Simulation summary

Within rev-vdW-DF2, Pt(CH3)2(CO)2 adsorbed on Si-terminated PtSi(011) (axes b < a < c) precovered with 3.8 N(CH3)2 per nm² (1.58 nm² cell) (remark: this method missed its lab check on clean surfaces) is found to have an adsorption energy (negative if bound) of -0.74 eV.
an Au atom dissolved interstitially in amorphous Ru46W28N26 (relaxed from the largest voids, mean over sites) was studied in RPBE on r2SCAN geometries (remark: the same calculation in r2SCAN missed its lab check; a learned potential made the glass; other atoms move most in some hops; the glass settled further at some sites; single hops understate the barrier to diffusion), where its barrier of the easiest single hop equals 1.71 eV and its solution energy at the easiest hop's saddle (against bulk Au) equals 2.94 eV.
Sc on W's site at the ⟨100⟩ edge dislocation in W in Im-3m (Burgers vector ⟨100⟩, line along ⟨011⟩, glide plane (011), one defect per 8.9 Å of line) was studied in r2SCAN on PBEsol geometries (remark: this method missed its lab check), where its binding energy to the dislocation (positive if they attract) equals 1.49 eV.
Within r2SCAN on r2SCAN+rVV10 geometries, an unsupported 6-cation-layer (001) slab cleaved from ferroelectric o-Hf0.5Zr0.5O2 (Pca21) (polar axis c, Hf and Zr in alternate planes, 1×2 cell, with 2 × (OH⁻ added on the positive face and H⁺ added on the negative face), doped with 1 Ta for Hf and 1 N for O per 53 Å² cell, dopants in the outermost cation layer at the polarization's positive face) (remark: not checked against measurements; includes a lasting rearrangement of the host) is found to have a solution energy (taking up monoclinic TaON and giving off monoclinic HfO2) of -0.968 eV per Ta.
crystalline InGaZnO4 (R3m) containing 4.9×10²⁰ cm⁻³ of substitutional Ta on 4% of the Ga positions (crystal with Ga and Zn in separate layers, periodic array of neutral dopants, at the undoped r2SCAN lattice, no spin-orbit coupling) was studied in TASK on r2SCAN geometries (remark: not checked against measurements), where its mean energy of the lowest Ta d level in the conduction band (above the valence band edge) equals 4.12 eV, its bottom of the lowest Ta d level in the conduction band (above the valence band edge) equals 4.09 eV, its top of the lowest Ta d level in the conduction band (above the valence band edge) equals 4.18 eV, its filling of the lowest Ta d level in the conduction band equals 0.0 % and its share on Ta of the lowest Ta d level in the conduction band equals 69 %.
the (hexafluoroacetylacetonato)(1,5-cyclooctadiene) Cu H-loss step Cu(hfac)(cod)* → Cu(cyclo[CH2CH2CHCHCH2CHCHCH])(hfac)* + H* on Al-terminated θ-CuAl2(001) precovered with 3.8 C2H5 per nm² (1.83 nm² cell, cod: 1,5-cyclooctadiene, hfac: hexafluoroacetylacetonate) was studied in harmonic transition-state theory on rev-vdW-DF2 (remark: this method missed its lab check on clean surfaces' barriers; the layer rearranges into a higher form than its reference, and a lower one may exist; an adsorbed state may be short-lived; it may split as it lands; the surface itself rearranges; may be too fast, as any rise to the separated fragments isn't counted), where its log10 of the forward rate constant in s⁻¹ (200 °C) equals 0.0, its log10 of the forward rate constant in s⁻¹ (300 °C) equals 2.4 and its log10 of the forward rate constant in s⁻¹ (400 °C) equals 4.0.
Within rev-vdW-DF2, the band of the Sn-H stretch of SnH bonded to three Si (one mode per cell) at the reacting site before the step H* + H* → H2(g) (at neighbouring atoms of two dimers in one row (Si-H and Sn-H)) on H-terminated Si(001)-(2×1) (2.4 nm² cell) is found to have a mean length of the stretching bonds of 1.731 Å.
The Y_Ca-V_F associate in alpha-CaF2 (in its lowest form at each charge) was studied in DFT (r2SCAN) (remark: not checked against measurements), where its transition level above valence band (0/-1) equals 7.92 eV, its pressure coefficient of the transition level's height above the valence band (0/-1) equals 36 meV/GPa and its pressure coefficient of the transition level's depth below the conduction band (0/-1) equals 31 meV/GPa.
Within optB86b-vdW on r2SCAN geometries, Os migration by the vacancy mechanism in Hf in P63/mmc (on Hf's site, paired with a vacancy of Hf) (remark: the same calculation in r2SCAN missed its lab check on differences between solutes) is found to have an activation energy of diffusion with equilibrium vacancies of 3.12 eV and an activation energy of diffusion at a fixed vacancy concentration of 0.80 eV.
Within rev-vdW-DF2, the reaction HI* → H* + I* on Rh(111) precovered with 2.5 Me-amd per nm² (1.57 nm² cell, Me-amd: N,N'-dimethylacetamidinate) (remark: this method missed its lab check on clean surfaces' barriers; the saddle is mainly another motion than the bond's breaking) is found to have an activation barrier from the adsorbed reactant of 0.02 eV and a reverse activation barrier from the separately adsorbed products of 2.07 eV.
The etch step (*Ge)2(*GeH)Ge• + ClF3(g) → (*Ge)2(*GeH)GeF + ClF2(g) (the dangling bond taking F from ClF3) on hydrogen-passivated Ge(100)-2×1 surface with one hydrogen atom on each dimer atom (1.28 nm² cell) was studied in r2SCAN+rVV10 (remark: its k-points omit Γ, so the gap may be too wide), where its highest occupied level of the slab (before the step, relative to vacuum) equals -4.93 eV and its lowest unoccupied level of the slab (before the step, relative to vacuum) equals -4.18 eV.
the reaction Ir(EtCp)(cod)* → Ir(cyclo[CCH2CH2CHCHCH2CH2CH])(EtCp)* + H* on Ir(100) (cod: 1,5-cyclooctadiene) was studied in harmonic transition-state theory on RPBE//rev-vdW-DF2 (remark: the reactant is unbound in this method, so this means little), where its log10 of the forward rate constant in s⁻¹ (200 °C) equals 5.0, its log10 of the forward rate constant in s⁻¹ (300 °C) equals 6.5 and its log10 of the forward rate constant in s⁻¹ (400 °C) equals 7.5.
the CHOH* → HCO* + H* step on the (001) face of Al/Cu-terminated η2-CuAl, indexed with b < c < a was studied in rev-vdW-DF2 (remark: not checked against measurements), where its reaction energy (each species adsorbed separately) equals -0.54 eV.
Within hybrid DFT (HSE06), the F_O-Ti_Hf associate in m-HfO2 (on the O site with 3 Hf neighbours at a mean 2.08 Å, net spin 0 μB at charge +1 and 1 μB at charge 0, in a metastable form at charge 0) (remark: the host also self-traps holes; such energies were too low in their lab check) is found to have a vertical emission energy if radiative (hole capture at charge 0) of 2.28 eV and a vertical photoionization energy (hole release from charge +1) of 4.47 eV.
The C_N-Sc_Al associate in wurtzite AlN in P63mc (charge +3) was studied in DFT (r2SCAN), where its Bader charge of N (one atom 2.9 Å from the defect's centre, the higher in value of 2 sorts there) equals -2.25 e, its Bader charge of N (one atom 3.0 Å from the defect's centre) equals -2.22 e, its Bader charge of N (one atom 3.1 Å from the defect's centre) equals -2.37 e, its Bader charge of N (mean over 2 atoms 3.4 Å from the defect's centre) equals -2.38 e, its Bader charge of Al (one atom 3.5 Å from the defect's centre) equals 2.40 e and its Bader charge of N (one atom 3.5 Å from the defect's centre) equals -2.37 e.
Within HSE06 ΔSCF, an O atom (bonded to 3 Hf at 2.00 to 2.22 Å; 2.8 Å from the defect's centre; 1.9 Å into the amorphous HfO2 from the interface) at an O vacancy (charge 0; 0.7 Å into the amorphous In3GaZn2O8 from the interface) in a stack of amorphous HfO2 on amorphous In3GaZn2O8 (remark: atoms' shifts narrowly missed their lab check; one small model of the interface) is found to have a core-level O 1s binding-energy shift (relative to the same atom without the defect) of -0.02 eV.